Simulation summary

Calculations on a metal with a share of the trapped electrons at an O vacancy holding one H (charge -1; with two electrons trapped on metals) in In-Ga-Zn oxide (amorphous, 1:3:6 metal atomic ratio) with LAK on r2SCAN geometries (remark: such values missed their lab check; a learned potential made the glass; most sites may ionize in a larger cell; some sites include a lasting rearrangement of the glass; most sites are probably less stable than at charge +1) yield a mean abs(C_Q) of ⁶⁷Zn for 9 sites with Zn as that atom of 29.3 MHz, a lower end of the range of ⁶⁷Zn C_Q magnitudes across 9 sites occupied by zinc of 8.7 MHz, a ⁶⁷Zn C_Q magnitude (max of 9 Zn sites) of 50.5 MHz and a variability (1 SD) in the magnitude of the ⁶⁷Zn QCC (C_Q) across 9 Zn-occupied sites of 14.7 MHz.
Calculations on an O atom (bonded to 2 In, 1 Ga and 1 Zn; 3.14 Å from the defect) at interstitial H (charge -1; as a hydroxyl; nearest metals Ga at 2.5 Å, Ga at 2.6 Å, Zn at 2.6 Å, Ga at 2.8 Å and Zn at 2.9 Å) in amorphous InGaZnO4 quenched at 270 K/ps with r2SCAN (remark: such values missed their lab check; a learned potential made the glass; it may ionize in a larger cell; metals trap two of the electrons, and in HSE06 such forms are almost never as stable as charge +1) yield a ¹⁷O quadrupole coupling constant (C_Q) of -2.68 MHz and a quadrupolar asymmetry of 0.16.
With a collision-limit estimate on PBE0-D3(BJ) with Lindemann falloff, we obtain for the gas-phase reaction Sc(N(CH3)2)3 → Sc(N(CH3)2)2 + N(CH3)2 (remark: not checked against measurements) an upper-limit log10 k (k in s⁻¹) at 300 °C with 100 Pa of N2 as bath gas of -11.6.
With BEEF-vdW + harmonic transition-state theory on rescaled rev-vdW-DF2 geometries and vibrations, we obtain for B migration (outward) at RuAl(100) (Al termination) (initial state: most stable subsurface site down to 2.15 Å, final state: most stable surface site, 1.4 B atoms nm⁻²) (remark: not checked against measurements; metastable, as a structure with a displaced host atom lies lower) a log₁₀ rate constant (s⁻¹) at 200 °C of 2.8, a log₁₀ rate constant (s⁻¹) at 300 °C of 4.6 and a log₁₀ rate constant (s⁻¹) at 400 °C of 5.8.